When SiC (F-43m) is measured, the linear thermal expansion coefficient is 4 10⁻⁶/K (β, polycrystal, 293 to 1273 K, CVD, theoretically dense). DFT (r2SCAN) gives 3C-SiC (F-43m) a degree of cancellation of the positive thermal expansivity contribution by negative-γ phonon modes at room temperature (r2SCAN meta-GGA) of 0.00 % and an orientationally averaged coefficient of linear thermal expansion α_L at room temperature from fully quasiharmonic r²SCAN calculations of 2.5 ppm/°C.
r2SCAN, at 300 K with vibrations gives intermetallic Tm6Cu16Al7 (Fm-3m) a vibrationally corrected r²SCAN volume at room temperature of 15.63 A^3/atom.
linear response in r2SCAN predicts that Y2AlS (Cmcm) has an electron-phonon interaction constant λ of 0.46.
r2SCAN+rVV10 gives LaVGe3 (lanthanum vanadium germanide) (P6_3/mmc) a width of the photon-energy range with indefinite permittivity of 0.00 eV, a C* of 1, a color coordinate L* of 80, a colour coordinate a* of 1, a color coordinate b* of 1 and an integrated solar absorptance A_sol of an optically flat surface of 45 %.
r2SCAN with spin-orbit coupling gives Cd2GeSiAs4 (I-4) an E_inv (r2SCAN, negative for inverted bands) of 0.62 eV.
r2SCAN+rVV10 predicts that Hg5Se4S (R3m) has a volumetric mass density of 7.93 g/cm³, an energy above the lowest-energy combination of other phases of 32 meV atom⁻¹, a cohesive energy of 1.98 eV atom⁻¹ and a total density of states (TDOS) at E_F of 0.01 per eV per atom.
DFT (r2SCAN) predicts that GaCuSr2O3S (P4/nmm) has an E_f of -2.21 eV atom⁻¹.
DFT (r2SCAN) gives intermetallic CaBi2(131) (Cmcm) an E_surf of 0.46 J/m^2.
DFT (r2SCAN) predicts that Na2CdGeO4 (I-4) has a volume per atom of 14.5 A^3/atom.
DFT (r2SCAN) gives Pd2Bi (I4/mmm) a volumetric mass density of 12.54 g/cm³, an energy above the lowest-energy combination of other phases of 31 meV atom⁻¹, a cohesive energy of 3.72 eV atom⁻¹ and a total density of states (TDOS) at E_F of 0.39 per eV per atom.
DFT (r2SCAN) predicts that La2SbO (P4/nmm) has a volumetric mass density of 6.64 g/cm³, an energy above the lowest-energy combination of other phases of 19 meV atom⁻¹, a cohesive energy of 5.64 eV atom⁻¹ and a total density of states (TDOS) at E_F of 0.53 per eV per atom.
r2SCAN+rVV10 predicts that InGeO3 (P-31m) has a volume per atom of 14.5 A^3/atom.